Simulation summary

- Rb3Zn4InF12 (Im-3m): r2SCAN+rVV10 E_ST(h⁺) 1.43 eV, self-trapped hole (STH) level above E_v 3.02 eV